gas-phase dissociative electron attachment e⁻ + Si(iPr)F2 → Si(iPr)F + F⁻ by PBE0-D3(BJ)//ωB97X-D3(BJ) (remark: not checked against measurements) → 0 K thermochemical threshold energy 2.03 eV
aqueous-phase Zr(OH)3-OSi(OH)3, unreacted, with the bond to be attacked shown as a dash by B3LYP-D4/C-PCM → interatomic distance r(Zr-O) for the bond to the departing group 1.992 Å
(Ca, Zr)-codoped w-AlN with Ca on 8.33% and Zr on 8.33% of cation sites, (0001) layer biaxially strained by -3%, one Al40Ca4Zr4N48 quasirandom cell, no configurational averaging by r2SCAN+rVV10 → effective coordination number (ECN) of Al 3.9, average bond distance of Al to its bonded neighbors 1.877 Å, effective coordination number (ECN) of Ca 4.0, average bond distance of Ca to its bonded neighbors 2.222 Å, effective coordination number (ECN) of Zr 4.1, average bond distance of Zr to its bonded neighbors 2.048 Å
adsorbate-free Ge(100) with buckled Ge-Ge dimers in a p(2×2) arrangement, surface Ge atom (bonded to 3 Ge, and to Cl of the adsorbate; 0.6 Å below the adsorbate-free surface's top heavy atom; one of 2 alike) beside the adsorbed product of the step HfCl4 → HfCl3* + Cl*, areal coverage of 0.78 per square nanometer by r2SCAN ΔSCF on r2SCAN+rVV10 geometries (remark: its lab check passed, but had no case like this; a 3p hole stands in for the 3d one; the product may have lower forms) → EB(Ge 3d5/2) (adsorbate-free surface E_vac = 0, calibrated to one experimental line) 34.14 eV, Ge 3d5/2 core-level shift with respect to the substrate line 0.34 eV, Ge 3d5/2 core-level shift excluding final-state screening, relative to the same line of the substrate 0.21 eV, Ge 3d5/2 core-level shift from the substrate line (final-state part only) 0.13 eV
α-cristobalite SiO2(101) with 4.9 single silanols per nm², reaction OH* + BuSH → SBu* + H2O (BuSH = butanethiol), 1.63 nm² cell by r2SCAN+rVV10 → final-state (FS) bond length of the new Si–S bond 2.12 Å
copper (Cu) [Fm-3m], Os on a lattice site by PBEsol + defect scattering theory → dρ_0/dc (c → 0) 11.5 μΩ cm per at.%
Si(100)-(2×1), with one H on each dimer atom, surface Si atom (bonded to H and Si, and to 2 C of the adsorbate; 2.4 Å above the adsorbate-free surface's top heavy atom) beside reacted InMe3 (split into CH3In (on Si) and 2 × CH3 (on Si)), coverage 0.85 per nm² by r2SCAN on r2SCAN+rVV10 geometries (remark: other products may be lower) → Bader charge on Si in the ground state 2.14 e, Bader charge of Si with the core hole (hole charge included) 0.93 e
interstitial H in amorphous Ga2O3, 180-atom sample no. 8 by HSE06 (relaxed in HSE06) + transition-state theory with r2SCAN prefactors (remark: a learned potential made the glass; the activation energy is too high, to judge by measurements) → Ea from an Arrhenius fit of the defect diffusivity over 100–400 °C, charge state +1 1.28 eV, log10 of the Arrhenius prefactor of the diffusivity in cm²/s for charge +1 between 100 and 400 °C -1.8